Calculated properties

Q: What does r2SCAN + one-dimensional multiphonon theory with HSE06 coupling give for the Vac_O–La_Hf center in monoclinic HfO2 (P21/c, No. 14) (O site with 3 Hf ligands, mean bond length 2.08 Å, net spin moment 1 μB when the charge is 0 and 0 μB when it is -1) (remark: other routes probably dominate; such values missed their lab check badly, and real capture can be far faster)?
A: The direct multiphonon capture cross-section at 300 K (electron capture at charge 0) is 1e-16 cm².